{"formula": "La4GeP2Se", "sg": "P2/m, No. 10", "case": "neutral vacancy on the La sublattice (V_{La}) (next to 2 Ge, 3 P and 1 Se), 32-atom host supercell", "xc": "DFT (PBEsol)", "density of states N(E) averaged over approximately EF ± 0.4 eV [states/eV per atom]": 0.488}
{"formula": "Hf7PdN8 (hafnium palladium nitride)", "sg": "P1, No. 1", "case": "middle impurity pair", "xc": "HSE06 hybrid DFT", "remark": "doubtful: a label or description may not fit the structure that was computed", "density of states N(E) averaged over approximately EF ± 0.4 eV [states/eV per atom]": 0.178}
{"formula": "RhCo3N (rhodium cobalt nitride)", "sg": "Pm-3m, No. 221", "case": "O on the N site (O_{N}), substituted fraction x = 1/8", "xc": "r2SCAN meta-GGA", "density of states N(E) averaged over approximately EF ± 0.4 eV [states/eV per atom]": 0.885, "spin polarization near the Fermi level [%]": -81.13, "total magnetic moment per cell [Bohr magnetons]": 51.67, "largest on-site spin moment [Bohr magnetons]": 1.846}
{"formula": "W-Ru-Al compound WRu2Al", "sg": "Fm-3m, No. 225", "case": "neutral Ru on the Al site (Ru_{Al}), 32-atom host supercell", "xc": "DFT (PBEsol)", "density of states N(E) averaged over approximately EF ± 0.4 eV [states/eV per atom]": 0.793}
{"formula": "NbMnAs (niobium manganese arsenide)", "sg": "P-62m, No. 189", "xc": "HISS", "remark": "not the ground state", "density of states N(E) averaged over approximately EF ± 0.4 eV [states/eV per atom]": 0.347, "spin polarization near the Fermi level [%]": 9.14, "largest on-site spin moment [Bohr magnetons]": 4.018}
{"formula": "Zr-Ti-Ga compound Zr2TiGa2", "sg": "C2/m, No. 12", "case": "Sc on the Ti site (Sc_{Ti}), substituted fraction x = 1/7", "xc": "N12", "density of states N(E) averaged over approximately EF ± 0.4 eV [states/eV per atom]": 0.945}
{"formula": "h-TiAl2", "case": "Pt on the Al site (Pt_{Al}) (site 1 of 3), substituted fraction x = 1/24", "xc": "r2SCAN meta-GGA", "density of states N(E) averaged over approximately EF ± 0.4 eV [states/eV per atom]": 0.460}
{"formula": "Sc-Zr-Ga compound Sc3ZrGa12", "sg": "P4/mmm, No. 123", "case": "neutral vacancy on the Sc sublattice (V_{Sc}) (site 1 of 2), 32-atom host supercell", "xc": "r²SCAN+rVV10", "density of states N(E) averaged over approximately EF ± 0.4 eV [states/eV per atom]": 0.365}
{"formula": "TaRhZn2", "sg": "Cmm2", "xc": "HSE12", "density of states N(E) averaged over approximately EF ± 0.4 eV [states/eV per atom]": 0.214}
{"formula": "Ni-Ag-Cu compound NiAgCu2", "sg": "P4/mmm, No. 123", "xc": "r²SCAN+rVV10", "density of states N(E) averaged over approximately EF ± 0.4 eV [states/eV per atom]": 0.647}
{"formula": "TaSn3SSe7", "sg": "Pm, No. 6", "xc": "r2SCAN meta-GGA", "density of states N(E) averaged over approximately EF ± 0.4 eV [states/eV per atom]": 0.185}
{"formula": "Ta-Pt compound TaPt2", "sg": "I4/mmm, No. 139", "xc": "SOGGA11", "density of states N(E) averaged over approximately EF ± 0.4 eV [states/eV per atom]": 0.375}